Calculated properties

Formula, Symmetry, Case, Functional, Remark, Result
"hydroxylated bixbyite In2O3(111), with 3.4 bridging OH per nm²", -, "surface O atom (bonded to 2 H and In; donating an H bond to Cl, donating an H bond to O; 0.6 Å above the adsorbate-free surface's top heavy atom) beside reacted HCl (split into Cl (on In) and H (on O)), coverage 0.56 per nm²", r2SCAN ΔSCF on r2SCAN+rVV10 geometries, "its lab check passed, but had no case like this; other products may be lower", "binding energy E_b of the oxygen 1s level with respect to the vacuum level of the surface without adsorbates (calibrated to one measured line) 537.79 eV; oxygen 1s core-electron binding energy shift (ΔCEBE) from the same level in the substrate 3.92 eV; O 1s initial-state shift vs. the substrate line 1.87 eV; O 1s XPS shift due to final-state effects, measured from the substrate's own peak 2.05 eV"
"MeOH adsorbed on fluorinated wurtzite ZnO(0001), with 5.6 bridging F per nm²", -, molecularly adsorbed at 0.92 per nm², ωB97M-V//r2SCAN+rVV10, not checked against measurements; the slab has an unscreened polarization field; a bond of the surface opens, "E_slab+ads − E_slab − E_ads,free -1.16 eV"
the gas-phase dissociative ionization e⁻ + PtMe3(NH2) → PtMe3⁺ + NH2 + 2 e⁻, -, -, CCSD(T)//ωB97X-D3(BJ), not checked against measurements, thermodynamic threshold (T = 0 K) 9.15 eV
bare monoclinic HfO2(001), -, "B atom (in BH2; bonded to 2 H, and to O of the surface) of reacted B2H6 (split into BH2 (on Hf and O) and BH4 (on Hf)), coverage 0.95 per nm²", PBEsol ΔSCF on r2SCAN+rVV10 geometries, "its lab check passed, but had no case like this; the surface is metastable, as it has a lower form; other products may be lower", binding energy E_b of the boron 1s level with respect to the vacuum level of the surface without adsorbates (calibrated to one measured line) 196.82 eV
gas-phase dissociation S(OiPr)2 → S(OiPr) + OiPr, -, -, CCSD(T)//ωB97X-D3(BJ), not checked against measurements, bond dissociation energy (BDE) at 0 K 2.84 eV
amorphous In-Ga-Zn-O (In:Ga:Zn = 2:1:1), -, "O atom (bonded to 1 In, 1 Ga and 2 Zn; 3.56 Å from the defect) at an O vacancy holding one H (charge -1; as H on metal; the missing O was bonded to 1 In and 2 Ga; nearest metals Ga at 1.9 Å, Ga at 2.0 Å, In at 2.3 Å, In at 3.0 Å and Zn at 3.5 Å)", r2SCAN, "not checked against measurements; a learned potential made the glass; it may ionize in a larger cell; metals trap two of the electrons, and in HSE06 such forms are almost never as stable as charge +1; without the cell's charged background, about 0.2 eV higher per unit of positive charge; with the core hole its sign may differ", "ΔE_B(O 1s, initial state) with respect to the pristine-film O average 0.03 eV; initial-state chemical shift of the O 1s XPS binding energy from the same atom's defect-free value -0.16 eV"
2H-aluminum nitride, -, "Si–Zr defect pair (Si_Al–Zr_Al), charge 0, C1 symmetry, local vibrational mode: the only one, mainly a stretch of N-Si", r2SCAN, may lie within the host's longitudinal optical band, harmonic vibrational frequency shift on substituting ³⁰Si for the defect's ²⁸Si -5.5 cm-1; harmonic wavenumber shift Δν for ¹⁵N-for-¹⁴N substitution at one nitrogen atom 1.70 Å from the defect's silicon -20.1 cm-1
an N vacancy with added 2 H near the interface of SiO2 on the polar faces of Al0.25Ga0.75N, -, "1.3 Å into the Al0.25Ga0.75N from interface 1, the metal face, (0001), of Al0.25Ga0.75N against SiO2", HSE06, one site in one model; shallow levels aren't counted; the passivant doesn't stay bonded at the defect; the defect moves or rebonds away from this site; includes a wider rearrangement of the stack; its depth differs with its charge, "stable defect charge at E_F − E_V = 0, with E_V that of Al0.25Ga0.75N 3 e; q(E_F = E_CBM), Al0.25Ga0.75N -1 e"
rock-salt magnesium oxide, -, "Pd interstitial defect, minimum-energy geometry along the jump path", PBEsol, not checked against measurements, defect relaxation volume in charge state +2 at E_F = E_VBM 31.8 Å3; defect relaxation volume in charge state +2 at E_F = E_CBM 51.4 Å3
polar o-ZrO2 co-doped on the cation sublattice with La (12.5%) and Mo (6.25%), -, "stress-free, single Zr26La4Mo2O64 special quasirandom structure, collective polarization reversal through the nonpolar tetragonal intermediate", r2SCAN+rVV10, not checked against measurements; the path passes a structure below both polar states; probably an upper bound; the tetragonal structure is distorted, ΔE_sw (switching barrier) 6.9 meV per formula unit
dititanium nitride (Ti2N), "P4_2/mnm, No. 136", N-site Ir, optB86b-vdW on r2SCAN geometries, not checked against measurements, "heat of solution of iridium (references: bulk Ir, N2) 6.93 eV"
SiH2I2* dissociation into SiHI2* and H* on the Si-terminated (112) surface of tetragonal MoSi2 with 6.5 preadsorbed Br atoms per nm², -, lateral cell area: 1.24 nm², r2SCAN+rVV10//rev-vdW-DF2, "the same calculation in rev-vdW-DF2 missed its lab check on clean surfaces' barriers; the layer has a lower arrangement that the search missed; the surface itself rearranges; the layer rearranges into a higher form than its reference, and a lower one may exist", "apparent activation barrier, referenced to the gas-phase reactant 1.01 eV"
amorphous In-Zn oxide (In:Zn = 1:3), -, "Zn atom (bonded to 4 O; 3.12 Å from the defect) at an O vacancy (charge +2; the missing O was bonded to 1 In and 3 Zn; nearest metals Zn at 2.3 Å, Zn at 2.3 Å, Zn at 2.5 Å, In at 2.5 Å and Zn at 3.1 Å)", HSE06 on r2SCAN geometries, such values missed their lab check; a learned potential made the glass; includes a lasting rearrangement of the glass, electric quadrupole interaction constant C_Q(⁶⁷Zn) -15.2 MHz
amorphous La2Si2O7 network, -, "reaction La-O + HCl → La-Cl + H-O of one molecule with one La-O bond, averaged over 3 representative bonds", r2SCAN on r2SCAN+rVV10 geometries, the same calculation in r2SCAN+rVV10 missed its lab check on reaction energies; a learned potential made the glass; the search is unsure in glasses with a metal; at some sites the attacked bond doesn't fully break; at some sites it includes a lasting rearrangement of the glass, "energy change on reaction, starting from the free gas and the gas-free glass (negative when favoured) 0.23 eV"
Hf(NH3)Cl adsorbed on Hf/N-terminated HfN(100), -, -, RPBE//rev-vdW-DF2, the same calculation in rev-vdW-DF2 missed its lab check, "ΔE_f [Hf(s), HCl(g), NH3(g), H2(g) reference] -1.16 eV"
amorphous ZrO2 on amorphous SiO2, -, O atom (bonded to 3 Zr at 2.00 to 2.24 Å; 3.5 Å from the defect's centre; 4.4 Å into the amorphous ZrO2 from the interface) at interstitial H (charge -1; 3.1 Å into the amorphous ZrO2 from the interface) in a stack, PBEsol ΔSCF on HSE06 geometries, atoms' shifts narrowly missed their lab check; one small model of the interface, "oxygen 1s binding energy minus its average over the interior of the amorphous ZrO2 lacking the defect -0.52 eV; initial-state contribution to the O 1s core-level shift relative to the mean line position inside defect-free amorphous ZrO2 -0.49 eV; final-state term in ΔE_B(O 1s), taking the interior mean of the defect-free amorphous ZrO2 as zero -0.03 eV"